Computed values

## GaBPSb [P3m1], +3% biaxial strain in the (0001) plane
DFT (r2SCAN) results
calculated band gap: 0.63 eV

## GaAs (gallium arsenide)
DFT (PBEsol) results
average lattice thermal conductivity at room temperature: 37.72 W/(m·K)
isotopically pure lattice thermal conductivity κ_pure at room temperature, averaged over x, y and z: 38.52 W/(m·K)
measured: thermal conductivity 46 W/(m K) (typical value)